Computed values

When substitutional Mo at the Co site 0.2 Å below the Al/Co-terminated CoAl(110) surface is calculated with rev-vdW-DF2, the h_Mo above the clean-surface top atomic plane is 0.08 Å, the distance of Mo from the ideal lattice position is 0.28 Å, the distance from the molybdenum atom to its nearest aluminum neighbor is 2.57 Å, the distance from the molybdenum atom to its nearest cobalt neighbor is 2.75 Å, the atoms-in-molecules (AIM) charge of molybdenum is -1.20 e and the maximum host-atom displacement is 0.15 Å.

When one Mo adatom on surface-alloyed Cu(100) (top-layer atomic ratio Mo:Cu = 1:3) is calculated with PBEsol (remark: the added element's arrangement is assumed), the adatom–surface-atom exchange energy is -0.923 eV.

We ran harmonic transition-state theory on optB88-vdW//rev-vdW-DF2 on CH3CHC(ads) → CH2CHC(ads) + H(ads) on CoSi(100) with mixed Co/Si termination (remark: the same calculation in rev-vdW-DF2 missed its lab check on barriers) and found that its log10 k_fwd (s⁻¹) at 200 °C is 6.6, its log10 k_fwd (s⁻¹) at 300 °C is 7.6, its log10 k_fwd (s⁻¹) at 400 °C is 8.4 and its log10 of the reverse reaction rate per site in s⁻¹ at unit coverages and 300 °C is 9.0.

We ran r²SCAN+rVV10 on tetrakis(dimethylamido)hafnium adsorbed on a full inhibitor layer of butyl(dimethylamino)dimethylsilane (bound by SiMe2(nBu)(NMe2) + H* → SiC6H15* + C2H7N; 2.1 per nm²), less one molecule per cell, on amorphous SiO2 with 4.1 OH per nm² (1.45 nm² cell) (remark: one patch of a glass that a learned potential made; the slab has a lower form) and found that its closest approach of the molecule's N to any surface H atom is 1.68 Å, its Hf height of the precursor above the pristine layer's top heavy atom is -1.2 Å and its Bader charge of the adsorbate is 0.10 e.

When a surface Ru atom (bonded to 9 Ru, and to O and C of the adsorbate; level with the adsorbate-free surface's top heavy atom; one of 3 alike) beside intact adsorbed tricarbonyl(2,3-dimethylbutadiene)ruthenium on adsorbate-free Ru (0001) facet (coverage 0.99 per nm²) is calculated with r²SCAN on r²SCAN+rVV10 geometries (remark: at best metastable, as a reacted form is lower), the atoms-in-molecules (AIM) charge on Ru in the ground state is 0.19 e and the QTAIM charge of Ru in the presence of the core hole, including the hole's charge is -0.12 e.

We ran r2SCAN on Cu substituting for Co at the coincidence interface of Si-terminated CoSi2(111) with β-Si3N4(0001) (one solute atom per 0.49 nm², matched at 4:1 surface cells, rotated by 0°, Si3N4 strained by -1.2% and -1.2%) (remark: not checked against measurements; an idealized interface, with no sites tried inside the Si3N4; the fracture surfaces are metastable) and found that its fracture-surface segregation energy of a substitutional solute relative to bulk CoSi2, solute on the CoSi2 side (negative if bound) is -0.58 eV.

When an O atom (bonded to 3 Ga; 3.40 Å from the defect) at interstitial H (charge -1; as H on metal; nearest metals Ga at 1.6 Å, In at 2.2 Å, Ga at 3.0 Å, Zn at 3.0 Å and Ga at 3.3 Å) in amorphous 2:3:1 indium-gallium-zinc oxide is calculated with HSE06 on r²SCAN geometries (remark: such values missed their lab check; a learned potential made the glass; usually not the lowest form at this charge; includes a lasting rearrangement of the glass), the ¹⁷O quadrupolar coupling constant C_Q is 5.84 MHz.

We ran r²SCAN+rVV10//rev-vdW-DF2 on the reaction Al(CH3)I2* → Al(CH3)I* + I* on Al-terminated Al3Ti(110) (remark: this method puts whole depositions too far uphill) and found that its energy change of the surface reaction, each species adsorbed on its own is 0.01 eV.

When the reaction CF2* → CF* + F* on Co(0001) is calculated with rev-vdW-DF2 (remark: this method missed its lab check), the activation energy from the adsorbed reactant is 0.20 eV.

We ran LAK on r²SCAN geometries on an In atom (with a share of the trapped electrons; neighbours O at 2.19, 2.24, 2.25 and 2.55 Å; nearest metal Ga at 2.64 Å; 3.01 Å from the defect) at interstitial H (charge -1; as a hydroxyl; nearest metals Ga at 2.5 Å, In at 2.5 Å, Ga at 2.5 Å, Ga at 2.8 Å and In at 2.9 Å) in amorphous In-Ga oxide (In:Ga = 1:5) (remark: such values missed their lab check, which had only other elements; a learned potential made the glass; metals trap two of the electrons, and in HSE06 such forms are almost never as stable as charge +1; the sign means little, as η is near 1) and found that its QCC C_Q for In-115 is -372 MHz and its EFG tensor asymmetry is 0.99.

We ran r2SCAN on an O atom (bonded to 2 In and 1 Ga; 3.16 Å from the defect) at an O vacancy (charge +2; the missing O was bonded to 1 In, 1 Ga and 1 Zn; nearest metals Zn at 1.9 Å, In at 2.2 Å, Ga at 2.5 Å, Ga at 3.2 Å and Ga at 3.3 Å) in underdense amorphous InGaZnO4 of density 4.75 g/cm³ (remark: such values missed their lab check; a learned potential made the glass) and found that its ¹⁷O quadrupolar coupling constant C_Q is 6.02 MHz and its EFG tensor asymmetry is 0.43.

When carbon at the nitrogen position in BN (#216) (in its lowest form at each charge) is calculated with DD-r²SCAN (remark: not checked against measurements), the principal value of the isotropic elastic dipole tensor, P, for q = -1 and EF = E_VBM (positive = expansive) is 5.6 eV.

We ran PBEsol + Boltzmann transport with a constant relaxation time on Pb4Pt (#125) (r2SCAN structure) (remark: the same calculation in r2SCAN missed its lab check on Hall coefficients for a constant mean free path; the mean Hall coefficient's sign depends on the scattering that is assumed) and found that its ordinary Hall coefficient for B ∥ a and ωcτ ≪ 1 at 295 K (RH < 0 for electrons) is 1.38 ×10⁻¹⁰ m³/C, its low-field ordinary Hall coefficient RH at 295 K for B ∥ c is -2.83 ×10⁻¹⁰ m³/C and its directional mean of the ordinary Hall coefficient for ωcτ ≪ 1 at 295 K (RH < 0 for electrons) is -0.020 ×10⁻¹⁰ m³/C.

When interstitial H at the coincidence interface of B20 CoSi(001) with Ta-terminated WC-type TaN(0001) (one solute atom per 1.54 nm², matched at 8:21 surface cells, rotated by 0°, TaN strained by -0.5% and -1.5%) is calculated with RPBE (remark: the same calculation in r2SCAN missed its lab check; an idealized interface, with no sites tried inside the TaN; the interface was relaxed in a higher electronic state; the host has moments that may be an artifact; the conductor would break within itself first), the free-surface minus interface segregation energy per solute atom (Rice-Wang, negative = embrittling), with the solute on the TaN fracture surface is -1.31 eV.

We ran RPBE//rev-vdW-DF2 on the decomposition of adsorbed cyclic CH(SiCl3)CHCHCHCH to adsorbed cyclopentadienyl and adsorbed SiCl3 on the silicon-terminated (011) surface of PtSi (axes ordered b < a < c) (remark: only an estimate, as no saddle converged) and found that its activation energy from the adsorbed reactant is 2.38 eV and its transition-state energy referenced to the vapor-phase reactant is 1.45 eV.

We ran CCSD(T)//ωB97X-D3(BJ) on the gas-phase dissociative ionization e⁻ + TiCp → Ti + Cp⁺ + 2 e⁻ (remark: not checked against measurements; a ground state's spin is unsure) and found that its Eth (thermochemical, 0 K) is 11.99 eV.

We ran ωB97M-V/SMD//B3LYP-D4 on the fourth transition state in the aqueous cleavage of the Si-O bond of SiF3-OSi(OH)3 (a cluster model of SiO2) by H3PO4 (3 further explicit waters, etchant at 1 mol/L, associative path; at this point: H transfer) and found that its bond order (Wiberg) of the Si–O linkage to the departing fragment is 0.34, its q_IAO(central Si) is 1.97 e and its partial charge on the leaving oxygen from intrinsic atomic orbital analysis is -0.81 e.

We ran ωB97M-V//ωB97X-D3(BJ) on gaseous SiMeF (name: fluoro(methyl)silicon) (remark: not checked against measurements) and found that its vertical ionisation energy (VIE) is 9.07 eV, its adiabatic ionization potential is 8.79 eV, its VEA is 0.14 eV and its vertical photodetachment energy of the anion is 0.37 eV.

We ran r2SCAN on fluorine substituting for oxygen in amorphous indium gallium oxide with In:Ga = 3:1 (at an O site originally bonded to Ga at 1.97 Å, In at 2.12 Å, In at 2.19 Å, In at 2.32 Å) (remark: a learned potential made the glass; not checked against measurements; one site in one model) and found that its O vacancy filling energy relative to ½F2 (q = +2 empty, q = +1 filled, EF at the CBM, negative if exothermic) is -3.98 eV.

When W on Ti's site in tetragonal PbTiO3 (P4mm) (with the pure elements as reservoirs) is calculated with rev-vdW-DF2 with HSE06 band edges (remark: not checked against measurements), the E_form (EF at midgap) is 2.67 eV and the defect charge state q (EF at midgap) is 2 e.

We ran ωB97M-V//ωB97X-D3(BJ) on gaseous Ir(iPr-amd) (name: (N,N'-diisopropylacetamidinato)iridium) and found that its cation relaxation energy (E_relaxed − E_neutral geometry) is -0.17 eV.

We ran ωB97M(2) with measured sublimation enthalpies and rev-vdW-DF2's formation energy of the solid on the reaction Ti(N(CH3)2)4(g) + Al(CH3)3(g) → TiAl(s) + 4 HCN(g) + 1/2 H2(g) + 7 CH4(g) (remark: the same calculation in ωB97M-V missed its lab check) and found that its enthalpy of reaction at 298 K is 2.25 eV.

We ran r2SCAN on an O atom (neighbours Ga at 1.81 Å (which has 4 O), Zn at 2.04 Å (4 O), In at 2.13 Å (5 O)) in amorphous In-Ga-Zn oxide (In:Ga:Zn = 1:1:2) (defect-free, quenched sample 2) (remark: not checked against measurements; a learned potential made the glass) and found that its O 1s binding energy shift in the initial-state approximation, relative to the O mean in the pristine film is -0.43 eV.

We ran RPBE//rev-vdW-DF2 on SiC(a) → C(a) + Si(a) over the Al/Ni-terminated NiAl(110) facet and found that its activation energy from the adsorbed reactant is 0.78 eV.

When SiMe2Cl2 adsorbed on hydroxylated monoclinic HfO2(-111), with 2.3 terminal OH and 2.3 bridging OH per nm² (coverage 0.76 per nm², intact) is calculated with r²SCAN+rVV10 (remark: partly dissociated, with a bond stretched by over 18%; at best metastable, as a reacted form is lower in r2SCAN+rVV10), the surface preparation energy (distortion to the adsorption geometry) is 1.29 eV, the energy cost of distorting the adsorbate from its free geometry to its adsorbed geometry is 3.09 eV, the adsorbate-surface interaction energy E_int at the adsorbed geometry is -5.58 eV and the non-local dispersion part of the adsorption energy is -0.48 eV.

We ran DD-r²SCAN on bismuth at the aluminum position in sapphire (Al2O3) (in its lowest form at each charge) (remark: not checked against measurements) and found that its (+1/0) thermodynamic transition level above the valence band edge is 3.92 eV, its pressure coefficient of ε(+1/0) − EV is 14 meV/GPa and its linear pressure coefficient of E_CBM − ε(+1/0) is 36 meV/GPa.

We ran r²SCAN + T-matrix and Boltzmann transport on selenium on a lattice site in cubic diamond (C) (charge +2, no free-carrier scattering, 1e20 defects/cm³) (remark: this method missed its lab check on dopants that give free carriers) and found that its mean defect scattering rate of 4 THz phonons is 2.0 ns⁻¹, its mean defect scattering rate of 6 THz phonons is 20 ns⁻¹, its mean defect scattering rate of 8 THz phonons is 290 ns⁻¹, its mean defect scattering rate of 12 THz phonons is 140 ns⁻¹, its mean defect scattering rate of 16 THz phonons is 85 ns⁻¹ and its mean defect scattering rate of 24 THz phonons is 89 ns⁻¹.

We ran PBEsol on Zn-Zr co-doped wurtzite AlN with 16.7% Zn and 16.7% Zr on the cation sites ((0001) film at -3% biaxial strain, one quasi-random Al32Zn8Zr8N48 cell) (remark: not checked against measurements) and found that its basal-plane static dielectric constant at fixed strain is 10.65 and its static k value along c at fixed strain is 13.56.

We ran r2SCAN on interstitial hydrogen next to sulfur on a lattice site in Si (net spin 0 μB at charge +1 and 1 μB at charge 0) (remark: depends on the cell's size) and found that its total mass-weighted distortion ΔQ (+1/0) is 0.49 amu^½ Å and its largest single-atom relaxation between charge states +1 and 0 is 0.03 Å.

We ran r²SCAN with spin–orbit coupling on Y11Ni4In9 (Cmmm) (r2SCAN structure, axes c < a < b) and found that its G/A (ballistic) across (111) is 0.382 ×10¹⁵ S/m².

We ran optB88-vdW//rev-vdW-DF2 on Ti(N(CH3)2)3Cp adsorbed on Si-terminated TiSi(210) (axes b < c < a) (remark: the same calculation in rev-vdW-DF2 missed its lab check on binding energies) and found that its free energy of adsorption with harmonic vibrational contributions at 200 °C and 10 Pa is 0.19 eV, its free energy of adsorption with harmonic vibrational contributions at 300 °C and 10 Pa is 0.51 eV and its free energy of adsorption with harmonic vibrational contributions at 400 °C and 10 Pa is 0.82 eV.

We ran HISS + one-dimensional multiphonon theory with HSE06 coupling on gold at the indium position in InP (net spin 3 μB at charge +1 and 2 μB at charge 0) (remark: the spin is unsure; such values missed their lab check badly, and real capture can be far faster) and found that its hole trapping cross-section at 300 K, direct multiphonon mechanism, trap charge 0 before capture is 2.8e-14 cm².